First-principles data

Within GGA-PBEsol, Cs3KRb2Se6 (Imm2) is found to have a ΔEf of -0.9 eV per atom.
CuSe2Br6 (P-1) (at 1 GPa) was studied in LDA, where its electronic DOS in a window of about ±0.2 eV centered on the Fermi energy equals 0.394 states/eV per atom.
C10H6N4O4 (Fmmm) (at 1.5 GPa) was studied in HSE06+D3(BJ) (remark: without LO-TO splitting), where its highest optical phonon frequency at Γ equals 3249 cm-1.
Within rev-vdW-DF2, HfRuI6 (P-31m) is found to have an elastic stiffness constant C33 of 43.93 GPa, an elastic stiffness constant C44 of 7.29 GPa and a ν (Hill average) of 0.225.
Within r²SCAN, Mg2HfZrN4 (P2/m) (-1% biaxial strain in the (001) plane) is found to have a hole effective mass (harmonic mean over directions) of 0.485 m_e, an energy relative to the unstrained structure of 3.402 meV atom⁻¹ and an average in-plane stress (tensile positive) of -4.896 GPa.
Within r²SCAN, Sc4RhCo2Hg (R-3m) (-1.2% biaxial strain in the (0001) plane) is found to have an electronic DOS in a window of about ±0.2 eV centered on the Fermi energy of 0.655 states/eV per atom, a spin polarisation of the electronic states near the Fermi level of -10.77 % and a largest local spin magnetic moment μ_spin of 1.579 Bohr magnetons.
Within PET-OMat-S (machine-learned potential), Mg5PrLu2 (I4/mmm) is found to have a lowest optical-branch frequency at the BZ center (negative for an imaginary mode) of 60.94 cm-1.
Within OFR2, magnesium manganite (Fd-3m) (on the lattice of MgNi2O4) is found to have a magnetic moment of 1.1 μB/atom. As measured, unstrained MgMn2O4 (phase not stated) has a saturation moment per atom of 0.029 μB (4.2 K, approximate).
Within revTPSS, silicon carbide (P3m1) (+1% biaxial strain in the (11-20) plane) is found to have a hole effective mass (harmonic mean over directions) of 0.623 m_e. In experiments on unstrained SiC (α, hexagonal, P63mc), the hole mass is 1 m_e.
Within r²SCAN, Rh4Co5 (I4/mmm) is found to have an atomic volume of 13 Å3/atom.
Within GGA-PBEsol, Ti7Co (Pm-3) is found to have an atomic volume of 15 Å3/atom.
Within LDA, PuIn3 (Pm-3m) is found to have an atomic volume of 23 Å3/atom.
TaTi3C2Ge2 (Pmm2) was studied in PET-OMAD-S (machine-learned potential), where its atomic volume equals 14 Å3/atom.
K2TlPO4 (Imm2) (+1.5% biaxial strain in the (001) plane) was studied in r²SCAN (remark: doubtful), where its electron band mass equals 0.98 m_e.
Cd2Si2PAs3 (P1) (P1 order with 58% unlike pairs) was studied in r²SCAN, where its atomic volume equals 24 Å3/atom.
Within GGA-PBEsol, BaYAgSe3 (Cmcm) (-2% biaxial strain in the (001) plane) is found to have an energy relative to the unstrained structure of 7.869 meV atom⁻¹ and an average in-plane stress (tensile positive) of -2.380 GPa.
NbIrCo2 (Amm2) (-2% uniaxial strain along [010]) was studied in r²SCAN, where its largest Co–ligand distance in the first coordination shell equals 2.772 angstrom and its mean lateral strain ε_lat equals 0.531 %.
Within PBEsol+DMFT, Ni9ZnSi2 (P4/mmm) is found to have a calculated VBM–CBM gap of 0.0 eV.
Ti3NbFe2 (P4/mmm) was studied in SevenNet-0 (machine-learned potential), where its isotropic shear modulus μ (Hill approximation) equals 28.55 GPa, its E_VRH equals 80.99 GPa, its elastic stiffness constant C11 equals 221.4 GPa, its elastic stiffness constant C12 equals 140.9 GPa, its elastic stiffness constant C13 equals 144.6 GPa and its elastic stiffness constant C33 equals 189.5 GPa.
Within GFN1-xTB (tight binding), Ni2Co3RuSi4 (C2/m) is found to have a relative energy E_rel (reference: P2/m ordering) of -59.69 meV atom⁻¹.
Within PET-OMat-S (machine-learned potential), Mo3Pd5 (Pmm2) is found to have a bulk modulus of 186 GPa.
Within SCAN, Pb7SiC4 (P3m1) is found to have an atomic volume of 24 Å3/atom.
Ni4Cu3Zn (I4/mmm) (-1.6% biaxial strain in the (100) plane) was studied in GGA-PBEsol, where its atomic volume equals 11 Å3/atom.
Within MS2, ScHf3C2Te2 (P3m1) (remark: doubtful: it includes the strain energy of another functional's geometry) is found to have a ΔEf of -0.9 eV per atom.
hafnia (Pbcn) (-1.5% uniaxial strain along [001]) was studied in r²SCAN, where its electron band mass equals 1.01 m_e.
Co4NiCu3 (R-3m) (+1% biaxial strain in the (10-10) plane, other dimensions held) was studied in PET-OMat-S (machine-learned potential), where its energy relative to the unstrained structure equals 2.791 meV atom⁻¹ and its average in-plane stress (tensile positive) equals 3.874 GPa.
Within TASK, C4H4Cl2 (P-1) (at 6 GPa) is found to have a hole effective mass (harmonic mean over directions) of 1.766 m_e.
Within HSE, AuInS2 (P42/m) is found to have an atomic volume of 34 Å3/atom.
RhCu4Al5 (C2/m) (+4.5% biaxial strain in the (010) plane, other dimensions held) was studied in PET-OMAD-S (machine-learned potential), where its energy relative to the unstrained structure equals 44.46 meV atom⁻¹ and its average in-plane stress (tensile positive) equals 10.25 GPa.
Within GGA-PBEsol, TaNb3As2P2 (C2) (+4.5% biaxial strain in the (001) plane) is found to have an electronic DOS in a window of about ±0.2 eV centered on the Fermi energy of 0.192 states/eV per atom, an energy relative to the unstrained structure of 78.26 meV atom⁻¹ and an average in-plane stress (tensile positive) of 15.66 GPa.
Cu2CoTiSe4 (I-42m) was studied in revTPSS, where its magnetic moment equals 0.4 μB/atom.
Hf2MnAu9 (P4/mmm) (on the lattice of Nb2MnAu9) was studied in optB86b-vdW, where its electronic DOS in a window of about ±0.4 eV centered on the Fermi energy equals 0.856 states/eV per atom, its spin polarisation of the electronic states near the Fermi level equals -19.87 % and its largest local spin magnetic moment μ_spin equals 4.019 Bohr magnetons.